{"compound": "VNi2Ru2Si3", "space_group": "P-4m2", "method": "BEEF-vdW", "remark": "doubtful: it includes the strain energy of another functional's geometry", "formation energy referenced to the P4/mmm phases of VRu₄Si₃ and VNi₄Si₃ [meV per atom]": 59.22}
{"compound": "Cu₂Sn₂P₃Sb", "space_group": "C2", "method": "PET-OMat-S (machine-learned potential)", "formation energy [eV/atom]": 0.0}
{"compound": "Mg2Zn2Al", "system": "(100) film, about 13 Å thick (on the ordered crystal's own axes), with Pb for the outermost Mg", "method": "HSE06 hybrid DFT", "computed bandgap energy [eV]": 0.0}
{"compound": "La₂OSe₂", "space_group": "Cmc2₁", "system": "(100) face, 8.3 Å slab", "method": "SevenNet-l3i5 (machine-learned potential)", "E_surf [J/m²]": 0.7}
{"compound": "CaInClBr₂", "space_group": "Cmcm", "system": "neutral Vac_Cl, supercell of 30 atoms", "method": "TASK", "total magnetization of the cell [μ_B]": 1, "largest on-site spin moment [μ_B]": 0.116}
{"compound": "Sr2BiSbO2S3", "space_group": "Cm", "method": "MACE-MPA-0 (machine-learned potential)", "V/N [Å3/atom]": 23}
{"compound": "Ti₃Se₄ (titanium selenide)", "space_group": "P6₃/m", "system": "Ga_Ti, doped with 8.33% gallium", "method": "GFN1-xTB (tight binding)", "electronic density of states near the Fermi level (within about 0.4 eV) [states/eV per atom]": 2.583}
{"compound": "Ir-Pt-Cu compound Ir₃PtCu₄", "space_group": "C2/m", "method": "r2SCAN meta-GGA", "electronic density of states near the Fermi level (within about 0.4 eV) [states/eV per atom]": 1.055}
{"compound": "LaY5Bi6", "space_group": "C2/m", "system": "Te substituting for Bi (site 2 of 2), 1 in 18", "method": "MS1", "remark": "doubtful", "electronic density of states near the Fermi level (within about 0.4 eV) [states/eV per atom]": 0.181}
{"compound": "Mg-Ti-Ga compound Mg₂TiGa", "space_group": "P4/mmm", "system": "Mo_Ti, substituted fraction x = 1/8", "method": "rMS-RPBEl", "electronic density of states near the Fermi level (within about 0.4 eV) [states/eV per atom]": 0.517}
{"compound": "AgCd₂GaS₂Se₂", "space_group": "Cm", "system": "Te_Se (next to 3 Cd and 1 Ga), substituted fraction x = 1/8", "method": "r2SCAN meta-GGA", "substitution energy E_sub [eV]": 0.7}
{"compound": "Mg-Sc-Ni compound MgSc₅Ni₆", "space_group": "Immm", "method": "optPBE-vdW", "electronic density of states near the Fermi level (within about 0.4 eV) [states/eV per atom]": 0.657}